Relaxed structures from a DFT study of Si3H8 adsorbed on Si-terminated IrSi(011) (axes b < a < c) precovered with 5.1 F per nm²

They can include metastable forms and reference structures, such as a clean host or a free molecule. Learned potentials proposed many of the starting structures, and made any amorphous part.

A slab (F8H8Ir48Si51), relaxed in rev-vdW-DF2 with the first 48 atoms held:
115
Lattice="13.176 0 0 -5.5698 11.9409 0 0 0 27.5" pbc="T T F"
Si 6.923 2.416 6
Si -0.296 2.818 6
Si 2.237 5.401 6
Si 8.194 5.803 6
Si -2.449 8.386 6
Si 3.507 8.788 6
Si 6.04 11.371 6
Si -1.179 11.774 6
Ir 0.398 0.6 6.788
Ir 4.62 2.107 6.788
Ir 8.888 3.585 6.788
Ir -0.066 5.092 6.788
Ir 4.201 6.571 6.788
Ir 8.423 8.078 6.788
Ir -0.485 9.556 6.788
Ir 3.737 11.063 6.788
Ir 6.696 0.194 7.05
Ir 10.963 1.672 7.05
Ir 2.009 3.179 7.05
Ir 6.277 4.657 7.05
Ir -2.677 6.164 7.05
Ir 1.59 7.643 7.05
Ir 5.812 9.15 7.05
Ir -3.096 10.628 7.05
Si 2.703 0.961 7.837
Si 8.66 1.364 7.837
Si 11.193 3.947 7.837
Si 3.973 4.349 7.837
Si 6.506 6.932 7.837
Si -0.713 7.334 7.837
Si 1.82 9.917 7.837
Si 7.777 10.319 7.837
Si 12.434 0.724 8.916
Si 5.215 1.126 8.916
Si 7.747 3.709 8.916
Si 0.528 4.111 8.916
Si 3.061 6.694 8.916
Si 9.018 7.096 8.916
Si -1.625 9.68 8.916
Si 4.331 10.082 8.916
Ir 10.131 0.415 9.704
Ir 1.222 1.894 9.704
Ir 5.444 3.401 9.704
Ir 9.712 4.879 9.704
Ir 0.758 6.386 9.704
Ir 5.025 7.864 9.704
Ir -3.929 9.371 9.704
Ir 0.339 10.849 9.704
Ir 7.508 1.503 9.874
Ir -1.372 2.966 9.882
Ir 2.821 4.49 9.869
Ir 7.118 5.947 9.88
Ir -1.865 7.463 9.887
Ir 2.433 8.928 9.878
Ir 6.625 10.456 9.881
Ir -2.265 11.912 9.885
Si 3.503 2.274 10.674
Si 9.512 2.641 10.7
Si 4.814 5.632 10.701
Si 7.301 8.245 10.711
Si 0.135 8.607 10.697
Si 2.637 11.22 10.687
Si -1.162 5.233 10.758
Si -4.596 11.61 10.761
Si 0.116 2.109 11.92
Si 6.097 2.508 11.914
Si 8.615 5.09 11.914
Si 1.378 5.466 11.933
Si 3.945 8.068 11.93
Si -3.291 8.46 11.918
Si -0.756 11.034 11.915
Si 5.239 11.472 11.94
Ir 6.854 0.258 12.448
Ir 10.939 1.866 12.504
Ir 2.187 3.244 12.458
Ir 6.27 4.842 12.488
Ir -2.519 6.24 12.514
Ir 1.59 7.81 12.48
Ir 5.981 9.242 12.511
Ir -3.098 10.797 12.494
Ir 4.195 1.304 12.666
Ir 8.349 2.845 12.701
Ir 3.665 5.827 12.711
Ir 7.962 7.285 12.722
Ir -1.019 8.804 12.707
Ir 3.295 10.272 12.702
Ir -0.525 4.295 12.857
Ir 7.502 11.844 12.873
Si 9.019 0.624 13.563
Si 1.956 1.025 13.556
Si 4.369 3.605 13.569
Si 10.298 4.025 13.597
Si -0.313 6.624 13.61
Si 5.66 6.975 13.587
Si 8.196 9.571 13.601
Si 0.989 9.957 13.563
H -0.241 3.659 14.63
H 12.613 0.178 14.76
F 9.046 0.603 15.174
F 2.027 1.13 15.175
F 4.518 3.551 15.171
F 10.113 4.132 15.198
F -0.144 6.634 15.215
F 5.563 7.12 15.187
F 8.377 9.482 15.205
F 0.896 10.102 15.163
Si -0.088 3.13 16.101
Si 12.448 0.854 16.177
H 10.983 0.805 16.442
H 1.339 3.393 16.431
H -0.994 3.972 16.926
H -3.702 11.317 17.349
Si -5.117 11.512 17.757
H 7.358 10.21 17.934
H 0.394 0.343 19.036

A slab (F8H8Ir48Si51), relaxed in rev-vdW-DF2 with the first 48 atoms held:
115
Lattice="13.176 0 0 -5.5698 11.9409 0 0 0 27.5" pbc="T T F"
Si 6.923 2.416 6
Si -0.296 2.818 6
Si 2.237 5.401 6
Si 8.194 5.803 6
Si -2.449 8.386 6
Si 3.507 8.788 6
Si 6.04 11.371 6
Si -1.179 11.774 6
Ir 0.398 0.6 6.788
Ir 4.62 2.107 6.788
Ir 8.888 3.585 6.788
Ir -0.066 5.092 6.788
Ir 4.201 6.571 6.788
Ir 8.423 8.078 6.788
Ir -0.485 9.556 6.788
Ir 3.737 11.063 6.788
Ir 6.696 0.194 7.05
Ir 10.963 1.672 7.05
Ir 2.009 3.179 7.05
Ir 6.277 4.657 7.05
Ir -2.677 6.164 7.05
Ir 1.59 7.643 7.05
Ir 5.812 9.15 7.05
Ir -3.096 10.628 7.05
Si 2.703 0.961 7.837
Si 8.66 1.364 7.837
Si 11.193 3.947 7.837
Si 3.973 4.349 7.837
Si 6.506 6.932 7.837
Si -0.713 7.334 7.837
Si 1.82 9.917 7.837
Si 7.777 10.319 7.837
Si 12.434 0.724 8.916
Si 5.215 1.126 8.916
Si 7.747 3.709 8.916
Si 0.528 4.111 8.916
Si 3.061 6.694 8.916
Si 9.018 7.096 8.916
Si -1.625 9.68 8.916
Si 4.331 10.082 8.916
Ir 10.131 0.415 9.704
Ir 1.222 1.894 9.704
Ir 5.444 3.401 9.704
Ir 9.712 4.879 9.704
Ir 0.758 6.386 9.704
Ir 5.025 7.864 9.704
Ir -3.929 9.371 9.704
Ir 0.339 10.849 9.704
Ir 7.5 1.492 9.874
Ir -1.375 2.959 9.872
Ir 2.818 4.481 9.872
Ir 7.131 5.966 9.897
Ir 2.432 8.926 9.862
Ir 6.625 10.46 9.881
Ir -2.256 11.914 9.877
Ir -1.874 7.425 9.976
Si 3.502 2.269 10.695
Si 9.502 2.645 10.67
Si 4.825 5.621 10.69
Si 7.317 8.253 10.677
Si 0.13 8.616 10.684
Si 2.627 11.214 10.695
Si -4.555 11.61 10.693
Si -1.171 5.21 10.802
Si 0.101 2.143 11.929
Si 6.066 2.472 11.92
Si 8.672 5.077 11.915
Si 1.372 5.451 11.907
Si 3.935 8.04 11.915
Si -3.27 8.418 11.89
Si -0.779 11.021 11.932
Si 5.192 11.425 11.924
Ir 10.945 1.83 12.442
Ir 1.602 7.811 12.431
Ir 6.836 0.238 12.463
Ir 2.166 3.237 12.475
Ir 6.282 4.81 12.47
Ir 5.971 9.18 12.453
Ir -3.129 10.769 12.47
Ir 4.151 1.288 12.702
Ir 8.342 2.812 12.671
Ir 3.661 5.794 12.69
Ir 7.939 7.25 12.742
Ir -1.015 8.777 12.703
Ir 3.277 10.245 12.707
Ir 7.458 11.805 12.688
Ir -0.534 4.342 12.923
Ir -2.588 6.244 13.067
Si 9.022 0.606 13.563
Si 1.853 0.985 13.557
Si 4.362 3.59 13.573
Si -0.192 6.649 13.627
Si 5.626 6.946 13.581
Si 8.136 9.593 13.567
Si 0.976 9.946 13.567
Si 10.276 3.873 13.668
H 9.269 7.006 13.902
H -0.318 3.542 14.56
F 9.202 0.594 15.16
F 1.773 1.104 15.165
F 4.532 3.566 15.173
F 0.293 6.714 15.181
F 5.535 7.078 15.181
F 8.281 9.571 15.171
F 0.883 10.048 15.17
F 10.126 3.659 15.275
Si -2.723 6.625 15.553
H -2.412 8.078 15.74
H 9.028 6.422 15.971
Si 0.034 3.772 16.085
H 1.48 4.123 16.082
H -0.196 2.379 16.562
Si -1.412 5.346 17.044
H 10.825 4.608 17.942
H -0.59 6.287 17.863

A slab (F8H8Ir48Si51), relaxed in rev-vdW-DF2 with the first 48 atoms held:
115
Lattice="13.176 0 0 -5.5698 11.9409 0 0 0 27.5" pbc="T T F"
Si 6.923 2.416 6
Si -0.296 2.818 6
Si 2.237 5.401 6
Si 8.194 5.803 6
Si -2.449 8.386 6
Si 3.507 8.788 6
Si 6.04 11.371 6
Si -1.179 11.774 6
Ir 0.398 0.6 6.788
Ir 4.62 2.107 6.788
Ir 8.888 3.585 6.788
Ir -0.066 5.092 6.788
Ir 4.201 6.571 6.788
Ir 8.423 8.078 6.788
Ir -0.485 9.556 6.788
Ir 3.737 11.063 6.788
Ir 6.696 0.194 7.05
Ir 10.963 1.672 7.05
Ir 2.009 3.179 7.05
Ir 6.277 4.657 7.05
Ir -2.677 6.164 7.05
Ir 1.59 7.643 7.05
Ir 5.812 9.15 7.05
Ir -3.096 10.628 7.05
Si 2.703 0.961 7.837
Si 8.66 1.364 7.837
Si 11.193 3.947 7.837
Si 3.973 4.349 7.837
Si 6.506 6.932 7.837
Si -0.713 7.334 7.837
Si 1.82 9.917 7.837
Si 7.777 10.319 7.837
Si 12.434 0.724 8.916
Si 5.215 1.126 8.916
Si 7.747 3.709 8.916
Si 0.528 4.111 8.916
Si 3.061 6.694 8.916
Si 9.018 7.096 8.916
Si -1.625 9.68 8.916
Si 4.331 10.082 8.916
Ir 10.131 0.415 9.704
Ir 1.222 1.894 9.704
Ir 5.444 3.401 9.704
Ir 9.712 4.879 9.704
Ir 0.758 6.386 9.704
Ir 5.025 7.864 9.704
Ir -3.929 9.371 9.704
Ir 0.339 10.849 9.704
Ir 7.508 1.498 9.88
Ir -1.371 2.959 9.871
Ir 2.82 4.487 9.877
Ir 7.119 5.946 9.878
Ir -1.865 7.471 9.879
Ir 2.431 8.929 9.879
Ir 6.629 10.458 9.883
Ir -2.265 11.91 9.887
Si 3.502 2.266 10.69
Si 9.509 2.645 10.691
Si -1.179 5.251 10.7
Si 4.815 5.632 10.694
Si 7.305 8.242 10.704
Si 0.134 8.612 10.705
Si 2.634 11.214 10.712
Si -4.586 11.607 10.765
Si 0.126 2.061 11.932
Si 6.087 2.491 11.923
Si 8.621 5.079 11.924
Si 1.396 5.479 11.929
Si 3.943 8.073 11.927
Si -3.281 8.463 11.917
Si -0.757 11.039 11.923
Si 5.239 11.451 11.925
Ir 6.854 0.256 12.479
Ir 10.949 1.855 12.471
Ir 2.162 3.243 12.47
Ir 6.27 4.828 12.472
Ir -2.516 6.232 12.484
Ir 1.596 7.819 12.488
Ir 5.987 9.216 12.501
Ir -3.094 10.799 12.515
Ir 4.17 1.305 12.697
Ir 8.351 2.842 12.697
Ir -0.52 4.285 12.708
Ir 3.669 5.822 12.705
Ir 7.97 7.274 12.71
Ir -1.011 8.801 12.72
Ir 3.305 10.281 12.739
Ir 7.489 11.792 12.888
Si 9.046 0.644 13.558
Si 1.907 1.029 13.612
Si 4.361 3.603 13.569
Si 10.352 3.99 13.581
Si -0.318 6.58 13.581
Si 5.669 6.957 13.569
Si 8.221 9.54 13.6
Si 0.985 9.959 13.584
H 6.749 11.722 14.589
F 9.159 0.676 15.171
F 1.889 1.212 15.213
F 4.521 3.577 15.169
F 10.253 4.114 15.183
F -0.149 6.552 15.18
F 5.568 7.072 15.175
F 8.385 9.421 15.205
F 0.9 10.088 15.186
H 4.346 9.777 15.332
Si 6.524 11.897 16.148
H 11.689 1.384 16.282
Si 4.9 10.257 16.653
H -5.324 11.663 16.771
H 7.136 8.061 17.346
H 3.796 10.919 17.41
Si 5.87 8.555 17.95
H 4.903 7.437 18.139
H 6.17 9.174 19.277

A slab (F8H8Ir48Si51), relaxed in rev-vdW-DF2 with the first 48 atoms held:
115
Lattice="13.176 0 0 -5.5698 11.9409 0 0 0 27.5" pbc="T T F"
Si 6.923 2.416 6
Si -0.296 2.818 6
Si 2.237 5.401 6
Si 8.194 5.803 6
Si -2.449 8.386 6
Si 3.507 8.788 6
Si 6.04 11.371 6
Si -1.179 11.774 6
Ir 0.398 0.6 6.788
Ir 4.62 2.107 6.788
Ir 8.888 3.585 6.788
Ir -0.066 5.092 6.788
Ir 4.201 6.571 6.788
Ir 8.423 8.078 6.788
Ir -0.485 9.556 6.788
Ir 3.737 11.063 6.788
Ir 6.696 0.194 7.05
Ir 10.963 1.672 7.05
Ir 2.009 3.179 7.05
Ir 6.277 4.657 7.05
Ir -2.677 6.164 7.05
Ir 1.59 7.643 7.05
Ir 5.812 9.15 7.05
Ir -3.096 10.628 7.05
Si 2.703 0.961 7.837
Si 8.66 1.364 7.837
Si 11.193 3.947 7.837
Si 3.973 4.349 7.837
Si 6.506 6.932 7.837
Si -0.713 7.334 7.837
Si 1.82 9.917 7.837
Si 7.777 10.319 7.837
Si 12.434 0.724 8.916
Si 5.215 1.126 8.916
Si 7.747 3.709 8.916
Si 0.528 4.111 8.916
Si 3.061 6.694 8.916
Si 9.018 7.096 8.916
Si -1.625 9.68 8.916
Si 4.331 10.082 8.916
Ir 10.131 0.415 9.704
Ir 1.222 1.894 9.704
Ir 5.444 3.401 9.704
Ir 9.712 4.879 9.704
Ir 0.758 6.386 9.704
Ir 5.025 7.864 9.704
Ir -3.929 9.371 9.704
Ir 0.339 10.849 9.704
Ir 7.503 1.498 9.878
Ir -1.374 2.956 9.874
Ir 2.817 4.484 9.864
Ir 7.112 5.94 9.879
Ir -1.854 7.493 9.89
Ir 2.43 8.934 9.879
Ir 6.628 10.446 9.877
Ir -2.278 11.895 9.969
Si 3.514 2.269 10.695
Si 9.494 2.65 10.69
Si -1.197 5.267 10.681
Si 4.82 5.622 10.703
Si 7.345 8.201 10.736
Si 0.128 8.634 10.682
Si 2.618 11.232 10.698
Si -4.56 11.574 10.733
Si 0.123 2.097 11.891
Si 6.065 2.479 11.941
Si 8.595 5.103 11.935
Si 1.384 5.475 11.903
Si 3.894 8.04 11.912
Si -3.335 8.505 11.927
Si -0.804 11.051 11.899
Si 5.212 11.442 11.913
Ir 2.166 3.27 12.443
Ir 1.539 7.807 12.447
Ir 5.933 9.207 12.425
Ir 6.829 0.242 12.486
Ir 10.952 1.832 12.454
Ir 6.26 4.822 12.498
Ir -2.527 6.237 12.475
Ir 4.127 1.304 12.721
Ir 8.348 2.835 12.702
Ir -0.539 4.28 12.672
Ir 3.651 5.806 12.704
Ir 3.275 10.254 12.693
Ir 7.489 11.812 12.735
Ir -1.047 8.773 12.764
Ir 7.949 7.309 12.873
Ir -3.099 10.742 13.061
Si 9.039 0.612 13.559
Si 1.802 1.127 13.612
Si 4.354 3.599 13.585
Si 10.351 3.972 13.551
Si -0.303 6.54 13.573
Si 5.612 6.98 13.588
Si 0.995 9.943 13.575
Si 7.991 9.599 13.678
H -1.797 9.895 13.895
H 8.404 6.809 14.642
F 1.54 1.6 15.134
F 9.21 0.586 15.158
F 4.487 3.571 15.188
F 10.322 4.057 15.16
F -0.031 6.411 15.155
F 5.396 7.14 15.176
F 0.915 10.058 15.181
F 7.676 9.627 15.274
Si -2.818 10.688 15.55
H -1.523 11.383 15.84
Si 8.733 7.007 16.183
H -3.916 11.422 16.227
H -1.384 7.919 16.347
H 9.098 5.627 16.604
Si -2.709 8.559 16.56
H 7.453 7.425 16.806
H -2.862 8.85 18.025
